First-principles data

Calculations on a surface Si atom (bonded to 3 Si, and to C of the adsorbate; 0.3 Å below the adsorbate-free surface's top heavy atom) beside reacted BMe3 (split into C2H6B (on Si) and CH3 (on Si)) on bare Si(100) in the p(2×2) buckled-dimer reconstruction (coverage = 0.85/nm2) with PBEsol ΔSCF on r²SCAN+rVV10 geometries (remark: its lab check passed, but had no case like this; other products may be lower) yield a core-level Si 2p3/2 binding energy (from the vacuum level of the adsorbate-free surface, calibrated to one measured line) of 104.44 eV and a core-level Si 2p3/2 binding-energy shift (relative to the substrate's own line) of 0.10 eV. Calculations on a Si atom (in ClSi; bonded to Cl, and to 3 O of the surface) of the adsorbed product of the step O-H* + (O)2SiCl2* → (O)3SiCl* + HCl (earlier: SiCl4 binds at O-H and loses Cl as HCl, then the grafted group loses Cl as HCl to another O-H) on amorphous SiO2 bearing 4.1 OH groups per square nanometer (coverage = 0.69/nm2) with r²SCAN ΔSCF on r²SCAN+rVV10 geometries (remark: its lab check passed, but had no case like this; one small patch, and a learned potential made the glass; the surface is metastable, as it has a lower form; the product may have lower forms) yield a core-level Si 2p3/2 binding energy (from the vacuum level of the adsorbate-free surface, calibrated to one measured line) of 109.19 eV, a core-level Si 2p3/2 binding-energy shift (relative to the substrate's own line) of 0.33 eV, an initial-state part of the Si 2p3/2 shift (relative to the substrate's own line) of 0.35 eV and a final-state (screening) part of the Si 2p3/2 shift (relative to the substrate's own line) of -0.02 eV.